| Compound | Symmetry | System | lab value | Method | Result |
|---|---|---|---|---|---|
| rhombohedral CrAgLiO<sub>4</sub> | R3, No. 146 | - | - | r2SCAN+rVV10 | formation energy -1.64 eV/atom |
| orthorhombic PdSeS | P2<sub>1</sub>2<sub>1</sub>2<sub>1</sub>, No. 19 | temperature: 300 | - | r2SCAN+rVV10 | lattice thermal conductivity in r2SCAN with dispersion forces at 300 K in the best direction 19.7 W/(m K); ratio of the lattice thermal conductivity in r2SCAN with dispersion forces at 300 K in the best direction to that in the worst 9.4; mean lattice thermal conductivity with one isotope of each element at 300 K by the Boltzmann equation in r2SCAN 13.30 W/(m K); mean width of the phonons, as a share of their frequency, in r2SCAN with dispersion forces at 300 K 0.7 %; share of the heat-carrying phonons' scattering that is by four-phonon collisions at 300 K by the Boltzmann equation in r2SCAN 10 %; free path beyond which half of the heat is carried at 300 K by the Boltzmann equation in r2SCAN 77.6 nm |
| β-GaO<sub>2</sub>H | - | - | GaO2H (orthorhombic, Pnma): refractive index = 1.84 | r2SCAN, on the structure from r2SCAN+D4, of the electrons alone, at long wavelengths | refractive index in r2SCAN 1.911; birefringence in r2SCAN 0.022 |
| orthorhombic LuSI | Pmmn, No. 59 | - | LuSI (hexagonal): density = 5.7 g/cm³ (X-ray density) | r2SCAN+rVV10 | density 5.75 g/cm³; energy above competing phases -18 meV/atom; cohesive energy 5.04 eV/atom |